{"formula": "RbSrSbS4", "sg": "P21/m", "xc": "r2SCAN+rVV10", "zz component of the Rb electric-field-gradient tensor in its principal axis system [×10²¹ V/m²]": 1.91, "Rb-site field-gradient asymmetry parameter": 0.25, "absolute value of eQV_zz/h at the rubidium nucleus [MHz]": 6.17, "highest NQR transition frequency for Rb [MHz]": 3.12, "zz component of the Sr electric-field-gradient tensor in its principal axis system [×10²¹ V/m²]": 3.59, "Sr-site field-gradient asymmetry parameter": 0.89}
{"formula": "NiPt3Al4", "sg": "R3", "xc": "r²SCAN", "zz component of the Ni electric-field-gradient tensor in its principal axis system [×10²¹ V/m²]": 0.20, "Ni-site field-gradient asymmetry parameter": 0.00, "absolute value of eQV_zz/h at the nickel nucleus [MHz]": 0.781, "highest NQR transition frequency for Ni [MHz]": 0.390}
{"formula": "rhombohedral GeP2Se6", "sg": "R3, #146", "xc": "r2SCAN+rVV10", "zz component of the Ge electric-field-gradient tensor in its principal axis system [×10²¹ V/m²]": -0.27, "Ge-site field-gradient asymmetry parameter": 0.00, "absolute value of eQV_zz/h at the germanium nucleus [MHz]": 1.26, "highest NQR transition frequency for Ge [MHz]": 0.210}
{"formula": "tetragonal SnRu5Ti4", "sg": "P4/mmm, #123", "xc": "r²SCAN", "zz component of the Sn electric-field-gradient tensor in its principal axis system [×10²¹ V/m²]": -7.25, "Sn-site field-gradient asymmetry parameter": 0.00}
{"formula": "CaNi2Ga", "sg": "R-3m", "xc": "r²SCAN", "zz component of the Ca electric-field-gradient tensor in its principal axis system [×10²¹ V/m²]": -4.36, "Ca-site field-gradient asymmetry parameter": 0.00, "absolute value of eQV_zz/h at the calcium nucleus [MHz]": 4.30, "highest NQR transition frequency for Ca [MHz]": 0.922, "zz component of the Ni electric-field-gradient tensor in its principal axis system [×10²¹ V/m²]": 3.60, "Ni-site field-gradient asymmetry parameter": 0.00}
{"formula": "cubic AuCsCl3", "xc": "r2SCAN+rVV10", "zz component of the Cs electric-field-gradient tensor in its principal axis system [×10²¹ V/m²]": 0.00, "zz component of the Au electric-field-gradient tensor in its principal axis system [×10²¹ V/m²]": 0.00, "zz component of the Cl electric-field-gradient tensor in its principal axis system [×10²¹ V/m²]": 24.9, "Cl-site field-gradient asymmetry parameter": 0.00, "absolute value of eQV_zz/h at the chlorine nucleus [MHz]": 49.1, "highest NQR transition frequency for Cl [MHz]": 24.6}
{"formula": "tetragonal AlInBeS4", "sg": "I-4, #82", "xc": "r²SCAN", "zz component of the S electric-field-gradient tensor in its principal axis system [×10²¹ V/m²]": -9.35, "S-site field-gradient asymmetry parameter": 0.61, "absolute value of eQV_zz/h at the sulfur nucleus [MHz]": 15.7, "highest NQR transition frequency for S [MHz]": 8.31}
{"formula": "orthorhombic SnCa2Ba", "sg": "Cmcm, #63", "xc": "r²SCAN", "zz component of the Ba electric-field-gradient tensor in its principal axis system [×10²¹ V/m²]": 12.3, "Ba-site field-gradient asymmetry parameter": 0.57, "absolute value of eQV_zz/h at the barium nucleus [MHz]": 69.9, "highest NQR transition frequency for Ba [MHz]": 36.8, "zz component of the Ca electric-field-gradient tensor in its principal axis system [×10²¹ V/m²]": -0.51, "Ca-site field-gradient asymmetry parameter": 0.55}